## Ni4B3 [C2221]
r2SCAN meta-GGA results
shear modulus: 116 GPa
Young's modulus E: 304 GPa

## LaAgO2 [R-3m]
r2SCAN meta-GGA results
shear modulus: 23 GPa
Young's modulus E: 64 GPa

## lanthanum monosilicide [Cmcm]
r2SCAN meta-GGA results
shear modulus: 45 GPa
Young's modulus E: 112 GPa

## Rh2NbGa [I4/mmm]
r2SCAN meta-GGA results
shear modulus: 77 GPa
Young's modulus E: 208 GPa